First-principles data

At the r²SCAN level, Pb substituting for In in La2Pt2In [P4/mbm] (1 in 6) shows an a-axis length of 7.969 angstrom, a lattice parameter c of 3.914 angstrom, an average distance from the dopant site to its 4 nearest neighbors of 3.211 angstrom and a ΔV$_{atom}$/V$_{atom}$ of 0.347 %.
According to r2SCAN+rVV10, Zn substituting for Al in Sr3TaAl2O9 [P-3m1] (1 in 6) has a mean density of states in a window of roughly ±0.4 eV centred on E$_{F}$ of 0.454 states/eV per atom.